initially bare InP(110) surface at HBr coverage of 4.1 nm⁻², simulation cell with a 1.47 nm² cross-section parallel to the surface; r2SCAN+rVV10 (remark: from a provisional projection); ICOHP(H-P), mean for added H bonded to 1 P: -6.50 eV; mean ICOBI per H–P bond, added H with 1 P neighbours: 0.94